K2HgGeSe4 in I-42m | r²SCAN+rVV10 | density: 5.12 g/cm3 | ΔE vs. competing phases: -15 meV per atom | atomisation energy per atom: 3.02 eV atom⁻¹
RhPd3ZnIn3 in Fd-3m | r²SCAN+rVV10 | density: 10.67 g/cm3 | atomisation energy per atom: 4.14 eV atom⁻¹ | density of states at the Fermi energy: 0.403 per eV per atom
CdZn14Al in P-6m2 | r²SCAN+rVV10 | density: 7.34 g/cm3 | ΔE vs. competing phases: 38 meV per atom | atomisation energy per atom: 1.75 eV atom⁻¹ | density of states at the Fermi energy: 0.15 per eV per atom
AlAuS2 in P6_3/mmc | r²SCAN | density: 6.17 g/cm3 | atomisation energy per atom: 4.09 eV atom⁻¹
AlBa2NaO4 in P2_13 | r²SCAN | density: 4.68 g/cm3 | atomisation energy per atom: 5.27 eV atom⁻¹
rhombohedral yttrium oxide fluoride | r²SCAN | density: 5.23 g/cm3 | ΔE vs. competing phases: -28 meV per atom | atomisation energy per atom: 6.82 eV atom⁻¹ [observed: density 5.23 g/cm³ (rhombohedral, powder, X-ray density, X-ray diffraction)]
ZnSiP2 in P-4m2 | r²SCAN | density: 3.42 g/cm3 | ΔE vs. competing phases: 48 meV per atom | atomisation energy per atom: 3.59 eV atom⁻¹ [observed: ZnSiP2 (I-42d): density 3.39 g/cm³ (X-ray)]
Hf3Lu4S12 in P-3 | r²SCAN+D4 | density: 6.05 g/cm3